First-principles data

Cs₂CaF₄ (I4/mmm), (001) surface plane, 14.7 Å film by HSE06 (remark: doubtful) => E_vac − E_CBM 0.43 eV
RbZnP (P6̄m2), (112̄0) surface plane, 6.1 Å film by PBEsol => E_vac − E_CBM 2.55 eV
VCl3 (R-3), sheet, 1 layer by r²SCAN => E_vac − E_CBM 5.98 eV
BeHg₅Te₆ (Cm), (010) surface plane, 6.7 Å film by PBEsol => E_vac − E_CBM 3.98 eV
rutile SnO₂, (101) surface plane, 8.0 Å film by HSEsol => E_vac − E_CBM 6.10 eV; vs lab value: SnO2 (P42/mnm): electron affinity = 4.8 eV
HgZnSSe (Pm), (010) surface plane, 10.1 Å film by LDA => E_vac − E_CBM 4.79 eV
BaPbCl₄ (P4/mmm), (101) surface plane, 8.2 Å film by optB88-vdW => E_vac − E_CBM 3.50 eV
W₂Mo₃S₁₀ (Cm), isolated sheet, 1 layer by r2SCAN+rVV10 => E_vac − E_CBM 4.27 eV